Calculated properties

r2SCAN+U predicts that (H3O)VBr3 in P63 has a density ρ of 3.36 g/cm3 and a decomposition energy ΔEd (compound minus competing phases) of 11 meV atom⁻¹.
r2SCAN+U gives FeVMoO7 in P-1 a density ρ of 3.63 g/cm3.
r2SCAN gives La2O2NF in C2/m a density ρ of 5.42 g/cm3, a decomposition energy ΔEd (compound minus competing phases) of 39 meV atom⁻¹ and a cohesive energy of 6.44 eV atom⁻¹.
r2SCAN gives KRh2As2 in I4/mmm a density ρ of 6.11 g/cm3, a cohesive energy of 4.20 eV atom⁻¹ and a N(EF) of 0.292 per eV per atom.
r2SCAN+U gives NiMnUO6 in P312 a density ρ of 7.59 g/cm3.
Experimentally, KO (Cmce) has a density of 2.4 g/cm³. PBE gives potassium peroxide (KO) in Cmce a density ρ of 2.32 g/cm3, a decomposition energy ΔEd (compound minus competing phases) of -76 meV atom⁻¹ and a cohesive energy of 3.04 eV atom⁻¹.
r2SCAN+rVV10 gives Rb2Ag2SnTe4 in P2/c a density ρ of 5.45 g/cm3, a decomposition energy ΔEd (compound minus competing phases) of 8 meV atom⁻¹ and a cohesive energy of 2.99 eV atom⁻¹.
PBE gives Mn3RuN in P-4m2 a density ρ of 8.26 g/cm3, a decomposition energy ΔEd (compound minus competing phases) of 23 meV atom⁻¹, a cohesive energy of 4.90 eV atom⁻¹ and a N(EF) of 0.81 per eV per atom.
r2SCAN gives Fe2CoP in I-4 a density ρ of 7.49 g/cm3, a decomposition energy ΔEd (compound minus competing phases) of 70 meV atom⁻¹, a cohesive energy of 4.63 eV atom⁻¹ and a N(EF) of 0.63 per eV per atom.
r2SCAN+rVV10 predicts that ordered HgSe0.25S0.75 in Pm has a density ρ of 8.09 g/cm3, a decomposition energy ΔEd (compound minus competing phases) of 32 meV atom⁻¹ and a cohesive energy of 2.08 eV atom⁻¹.
r2SCAN+U+rVV10 gives NaFeCl4 in P21/c a density ρ of 2.69 g/cm3 and a decomposition energy ΔEd (compound minus competing phases) of 39 meV atom⁻¹.
r2SCAN predicts that Ra2BiO4 in Cmmm has a density ρ of 8.90 g/cm3, a cohesive energy of 4.51 eV atom⁻¹ and a N(EF) of 0.023 per eV per atom.
PBE gives Y2B3C2 in Cmmm a density ρ of 4.59 g/cm3, a decomposition energy ΔEd (compound minus competing phases) of 5 meV atom⁻¹, a cohesive energy of 6.64 eV atom⁻¹ and a N(EF) of 0.32 per eV per atom.
r2SCAN gives antiperovskite Mn3SnN in Pm-3m a density ρ of 7.24 g/cm3, a cohesive energy of 3.88 eV atom⁻¹ and a N(EF) of 0.32 per eV per atom.
In the lab, VF3 (R-3c) shows a density of 3.36 g/cm³ (293 K, pyknometry). r2SCAN+U predicts that vanadium(III) fluoride (VF3) in Fd-3m has a density ρ of 2.57 g/cm3 and a decomposition energy ΔEd (compound minus competing phases) of 15 meV atom⁻¹.
r2SCAN+U gives Cs2CoGaO4 in C2 a density ρ of 5.32 g/cm3 and a decomposition energy ΔEd (compound minus competing phases) of 27 meV atom⁻¹.